- orthorhombic diarsenic triselenide in Pnma, orthorhombic, electron self-trapping: r²SCAN+rVV10 (remark: The perfect crystal gains by a distortion that a defect or a carrier set off in another calculation, so it is probably unstable at 0 K, and these numbers are for the undistorted form; no self-trapped carrier was found) trapping energy E_trap 0.00 eV
- Y2Te3 in R-3m, La on Y's site, in the growth that favours it most: r²SCAN+rVV10 with HSE06 band edges formation energy E_f of the defect with charge 0 for a Fermi level at the top of the valence band 0.97 eV